Computed values

Task: estimate the harmonic transition-state theory on RPBE//rev-vdW-DF2 result for the reaction Ru(C6H6)(chd)* → Ru(C6H6)* + chd* on Ru(0001) precovered with 3.8 NH per nm² (1.59 nm² cell, chd: 1,3-cyclohexadiene) (remark: only an estimate, as no saddle converged; may be too fast, as any rise to the separated fragments isn't counted; the reactant is unbound in this method, so this means little).
Answer: log10 of the forward rate constant in s⁻¹ (200 °C) -39.8, log10 of the forward rate constant in s⁻¹ (300 °C) -30.7 and log10 of the forward rate constant in s⁻¹ (400 °C) -24.4